{"formula": "YBi3O6", "sg": "R-3", "xc": "DFT-r2SCAN", "electronic part of the relative permittivity (εel)": 5.10, "lattice contribution to the static dielectric constant": 30.7, "refractive index": 2.26, "Δn": 0.101, "normal-incidence reflectance below the band gap": 0.149, "clamped-ion polarisability [Å³ per formula unit]": 23.9}
{"formula": "LiY(BH4)4", "sg": "P-42m", "xc": "r2SCAN and r2SCAN+rVV10", "maximum Pockels coefficient r_max [pm/V]": 2.06, "(n³r)_max [pm/V]": 8.10, "maximum electro-optic figure of merit n³r/ε (ε along the field) [pm/V]": 1.94}
{"formula": "ordered Mg0.25Zn0.75S", "sg": "I-42m", "xc": "DFT-r2SCAN", "remark": "signs depend on the cell's orientation", "electro-optic tensor element r63 [pm/V]": 1.39, "electro-optic tensor element r41 [pm/V]": 1.35}
{"formula": "Ag2GeTeO6", "sg": "R3", "xc": "DFT-r2SCAN", "remark": "signs depend on the cell's orientation", "SHG tensor component d33 [pm/V]": -7.32, "SHG tensor component d31 [pm/V]": -1.22, "SHG tensor component d22 [pm/V]": -0.65, "SHG tensor component d11 [pm/V]": 0.14}
{"formula": "MoPt", "sg": "Pmma", "xc": "DFT-r2SCAN", "remark": "without LO-TO splitting", "highest phonon wavenumber at q = 0 (without LO–TO splitting) [1/cm]": 222}
{"formula": "NiSiTe", "sg": "Pca21", "xc": "HSE06 + SOC", "intrinsic c-axis conductivity per unit relaxation time (σc/τ) at T = 300 K [×10¹⁸ per Ω m s]": 38, "intrinsic c-axis conductivity per unit relaxation time (σc/τ) at T = 600 K [×10¹⁸ per Ω m s]": 43, "intrinsic c-axis conductivity per unit relaxation time (σc/τ) at T = 900 K [×10¹⁸ per Ω m s]": 50}
{"formula": "Ba2ZnSbP", "sg": "P21/m", "xc": "r2SCAN and r2SCAN+rVV10", "largest ωLO among the polar modes [1/cm]": 370}
{"formula": "layered double perovskite Cs4CdSb2Cl12", "xc": "r2SCAN+rVV10", "E above hull [meV per atom]": 0.0, "energy of cohesion [eV/atom]": 3.11, "calculated density [g/cc]": 3.66, "ΔEf with SOC [eV/atom]": -1.753}
{"formula": "Ga2AlN3", "sg": "Imm2", "case": "at 600 K", "xc": "DFT-r2SCAN", "grain-interior phonon thermal conductivity parallel to a at 100 nm grain size [W/m-K]": 32, "b-axis lattice thermal conductivity of a single 100 nm grain [W/m-K]": 18, "lattice thermal conductivity along the c axis within a single 100 nm grain [W/m-K]": 20}
{"formula": "Nb3Sb2Te5", "sg": "I-43m", "case": "n-type carriers", "xc": "HSE06 + SOC", "Seebeck coefficient S at T = 900 K and doping concentration 1e+18 cm⁻³ [μV K⁻¹]": -583, "Seebeck coefficient S at T = 900 K and doping concentration 1e+19 cm⁻³ [μV K⁻¹]": -497, "Seebeck coefficient S at T = 900 K and doping concentration 1e+20 cm⁻³ [μV K⁻¹]": -303, "Seebeck coefficient S at T = 900 K and doping concentration 1e+21 cm⁻³ [μV K⁻¹]": -117}
{"formula": "orthorhombic PtGe", "xc": "DFT-r2SCAN", "ρ(300 K) [μΩ cm]": 22.0}
{"formula": "La2Pd2Ag", "sg": "P4/mbm", "xc": "DFT-r2SCAN", "resistivity at 300 K with current parallel to a [μΩ cm]": 62, "c-axis resistivity at 300 K [μΩ cm]": 46}
{"formula": "ZnC4N6", "sg": "Pnma", "case": "Zn 2p core electrons, reference: zinc, in space group 194", "xc": "DFT-r2SCAN", "binding energy relative to the valence band maximum [eV]": 1020.24, "XPS chemical shift [eV]": -1.56, "initial-state term of the binding energy shift ΔEB [eV]": -3.68, "core-level shift due to final-state effects [eV]": 2.12}
{"formula": "Ba6PtRu2O12Cl2", "sg": "P-3m1", "xc": "DFT-r2SCAN", "remark": "without LO-TO splitting", "highest phonon wavenumber at q = 0 (without LO–TO splitting) [1/cm]": 773}
{"formula": "demartinite (K2SiF6)", "xc": "DFT-r2SCAN", "largest squared electromechanical coupling factor for thickness-shear vibration [%]": 0.1, "maximum e31,f of a clamped film [C m⁻²]": 0.08, "(e31,f²/ε)_max [GPa]": 0.11}
{"formula": "ZnZrO3", "sg": "R-3c", "xc": "DFT-r2SCAN", "average electronic dielectric constant": 4.57}
{"formula": "Lu4Ir7Ge6", "sg": "Im-3m", "xc": "PBEsol + SOC", "ρ(300 K) [μΩ cm]": 50.0}
{"formula": "AgPN2", "sg": "I-42d", "case": "n-type carriers", "xc": "r2SCAN + SOC", "Seebeck coefficient S at T = 600 K and doping concentration 1e+18 cm⁻³ [μV K⁻¹]": -489, "Seebeck coefficient S at T = 600 K and doping concentration 1e+19 cm⁻³ [μV K⁻¹]": -294, "Seebeck coefficient S at T = 600 K and doping concentration 1e+20 cm⁻³ [μV K⁻¹]": -122}
{"formula": "AlGeSe3", "sg": "P-31m", "case": "300 K", "xc": "r2SCAN+rVV10", "median mean free path Λ of thermal energy carriers [nm]": 75, "median vg of heat-carrying phonons [km/s]": 2.8, "τ_median of heat-conducting phonons [ps]": 19}
{"formula": "Y2ZnO4", "sg": "C2/m", "xc": "DFT-r2SCAN", "remark": "without LO-TO splitting", "highest phonon wavenumber at q = 0 (without LO–TO splitting) [1/cm]": 699}
{"formula": "trigonal V6C5", "xc": "DFT-PBEsol", "critical temperature for superconductivity with Coulomb parameter μ* = 0.10 [K]": 0.59, "critical temperature for superconductivity with Coulomb parameter μ* = 0.16 [K]": 0.00}
{"formula": "rocksalt ErAs", "case": "n-type carriers", "xc": "r2SCAN + SOC", "remark": "The undoped crystal's own electrons and holes change the coefficient by 10 μV/K or more up to 10²⁰ per cm³ at 300 K, up to 10²¹ at 600 K and up to 10²¹ at 900 K, and the second set's often at heavier doping and lower temperature too. Those values hang on the overlap, and on giving electrons and holes the same relaxation time. r2SCAN can close a real gap. In the DFT code and without spin-orbit coupling, HSE06 gives these bands no gap", "peak relaxation-time-normalized power factor at 300 K [×10¹⁰ W/(m K² s)]": 1.8, "peak relaxation-time-normalized power factor at 600 K [×10¹⁰ W/(m K² s)]": 7.1, "peak relaxation-time-normalized power factor at 900 K [×10¹⁰ W/(m K² s)]": 15}
{"formula": "Ag2Sc2TiS6", "sg": "P-31m", "xc": "r2SCAN + SOC", "remark": "The undoped crystal's own electrons and holes change the coefficient by 10 μV/K or more up to 10¹⁸ per cm³ at 600 K and up to 10¹⁹ at 900 K, and the second set's often at heavier doping and lower temperature too. Those values hang on the gap, and on giving electrons and holes the same relaxation time. r2SCAN usually makes a gap too narrow. HSE06 gives these bands a gap of 1.23 eV", "undoped Seebeck coefficient at 600 K in the density-of-states scattering model [μV K⁻¹]": 402, "undoped Seebeck coefficient at 900 K in the density-of-states scattering model [μV K⁻¹]": 289}
{"formula": "LaInSe2", "sg": "Amm2", "xc": "r2SCAN+rVV10", "remark": "has imaginary modes; without LO-TO splitting", "highest phonon wavenumber at q = 0 (without LO–TO splitting) [1/cm]": 203}